r2SCAN+rVV10 gives scandium- and hydrogen-doped tetragonal Hf<sub>0.5</sub>Zr<sub>0.5</sub>O<sub>2</sub> (space group P42/nmc) with Sc on 6.25% of the cation sites and H on 3.12% of the anion sites (σ = 0, single SQS configuration, Hf<sub>15</sub>Zr<sub>15</sub>Sc<sub>2</sub>O<sub>62</sub>H<sub>2</sub>) an average effective coordination number of Sc of 6.5, a mean bond length of scandium atoms of 2.144 Å, an average effective coordination number of Hf of 6.5, a mean bond length of hafnium atoms of 2.135 Å, an average effective coordination number of Zr of 6.8 and a mean bond length of zirconium atoms of 2.153 Å. r2SCAN meta-GGA predicts that Zr<sub>Y</sub> in cubic Y<sub>2</sub>O<sub>3</sub> (No. 206) (Y site surrounded by 6 O atoms averaging 2.28 Å away, m<sub>tot</sub>(q = 0) = 1 μB, m<sub>tot</sub>(q = -1) = 0 μB, q = -1 not in its ground-state configuration) (remark: the host itself traps this carrier about as well; this method missed its lab check) has an acceptor ionization energy (0/−1) of 4.66 eV and a (0/−1) acceptor level below the conduction band of 0.01 eV. r2SCAN meta-GGA predicts that an In atom (bonded to 6 O at 2.12 to 2.43 Å) in amorphous indium zinc oxide with an atomic In:Zn ratio of 5:1 (pristine structure from quench run 4) (remark: such values missed their lab check, which had only other elements; a learned potential made the glass) has a ¹¹⁵In quadrupole coupling C_Q (eQV_zz/h) of -242 MHz and a quadrupolar asymmetry parameter η<sub>Q</sub> of 0.57. GGA-PBEsol gives Sb on Ta's site at the 1/2⟨111⟩ edge dislocation in Ta (No. 229) (b = 1/2⟨111⟩, line direction ⟨112⟩, slip plane (110), defect spacing of 8.0 Å along the line) a nearest-neighbor distance of Sb at the dislocation core of 2.83 Å, a Löwdin Q(Sb), core site of -0.01 e, a distance of the lowest-energy site from the dislocation core centre of 1.9 Å and an excess Voronoi volume of its most stable site in the clean dislocation core of 11.5 %. r2SCAN-D4//ωB97X-D3(BJ) gives gaseous SiCl3(iPr-amd) (name: trichloro(N,N'-diisopropylacetamidinato)silane) (remark: not checked against measurements) a VIE of 8.29 eV, a first adiabatic ionization energy of 7.94 eV, an adiabatic electron affinity E<sub>ea</sub> of 0.50 eV and an E(neutral) − E(anion) at the anion's equilibrium geometry of 1.78 eV. ωB97M-V//r2SCAN+rVV10 predicts that BCl<sub>3</sub>/GaN(10-10)-(OH,H) with one OH on every top Ga and one H on every top N (associative (non-dissociative) adsorption at 1.01 nm⁻²) (remark: not checked against measurements; at best metastable, as a reacted form is lower in r2SCAN+rVV10; a bond of the surface opens) has an adsorption energy E<sub>ads</sub> (negative = exothermic) of -1.71 eV. B3LYP-D4/C-PCM with no outer waters predicts that the aqueous species Fe(C<sub>2</sub>O<sub>4</sub>)<sub>2</sub>(H<sub>2</sub>O)<sub>2</sub>²⁻ (octahedral, quintet, ligand bound by 4 carboxyl O; ligand, in any protonation state: oxalate) has a highest ν<sub>harm</sub> of 3836 cm-1. harmonic transition-state theory on rev-vdW-DF2 predicts that the decomposition of CH<sub>3</sub>CH(CH<sub>2</sub>)NCHCH* into CH<sub>3</sub>C(CH<sub>2</sub>)NCHCH* and H* over Ni/Si-terminated NiSi(010) (lattice constants ordered b < a < c) (remark: this method missed its lab check on barriers) has a log10(k<sub>f</sub>/s⁻¹) at 200 °C of 5.3, a log10(k<sub>f</sub>/s⁻¹) at 300 °C of 6.7, a log10(k<sub>f</sub>/s⁻¹) at 400 °C of 7.6 and a log10(k<sub>rev</sub>/s⁻¹) at 300 °C, per site at unit coverages of 7.0. DD-r2SCAN gives In<sub>P</sub> in cubic InP (No. 216) (ground-state configuration in each charge state) an elastic dipole P at charge +1, Fermi level at the valence band maximum, with P<sub>ij</sub> = P δ<sub>ij</sub> (positive for expansion of the host) of 8.9 eV. rev-vdW-DF2//r2SCAN+rVV10 gives CO/SrO-terminated tetragonal SrTiO<sub>3</sub>(001) (clean) (associative (non-dissociative) adsorption at 0.83 nm⁻²) (remark: the real surface's reconstruction is left out; a bond of the surface opens) an adsorption energy E<sub>ads</sub> (negative = exothermic) of -1.07 eV. r2SCAN meta-GGA predicts that V_Ga near the interface of SiO<sub>2</sub> on the polar faces of Al<sub>0.25</sub>Ga<sub>0.75</sub>N (at 5.8 Å into Al<sub>0.25</sub>Ga<sub>0.75</sub>N off interface 1, the Al<sub>0.25</sub>Ga<sub>0.75</sub>N (0001) metal-polar face bordering SiO<sub>2</sub>, with bonds to 4 N) (remark: one site in one model; shallow levels aren't counted; the defect moves or rebonds away from this site; a broken-symmetry spin state) has a q(E<sub>F</sub> = E<sub>VBM</sub>), Al<sub>0.25</sub>Ga<sub>0.75</sub>N of 3 e and a stable defect charge state at E<sub>F</sub> = E<sub>C</sub> of Al<sub>0.25</sub>Ga<sub>0.75</sub>N of -3 e. PBEsol on rescaled r2SCAN geometries predicts that a free-standing 1.21 nm diameter [110] nanowire of AlOs (No. 221) (36 atoms/cell, cell formula Al<sub>18</sub>Os<sub>18</sub>) (remark: functionals differ widely on its moments) has a DOS at E<sub>F</sub> of 0.925 states/(eV atom).